Within HISS, a (0001)-oriented film of Zn6AgAu8 (ca. 11 Å thick, in the ordered crystal's own setting) is found to have a calculated E_gap of 0.00 eV.